Calculated properties

Ca2MgPbGe2 [P-4m2], P-4m2 order with 67% unlike pairs by DFT-PBEsol → configurational energy relative to the ordered P-4m2 structure containing 100% unlike pairs 23.07 meV/atom